DFT results

PBEsol predicts that the S_N defect (next to 1 Al, 1 Ga and 4 Sc) in ScGaAlN3 in I4mm, #107 (16.7% S doping, -2% biaxial strain in the (001) plane) has a length of lattice vector a of 2.987 Å, a c lattice constant of 15.23 Å, a ⟨dNN⟩ (dopant site, 6-fold coordination) of 2.457 Å and a ΔV_atom/V_atom of 18.53 %.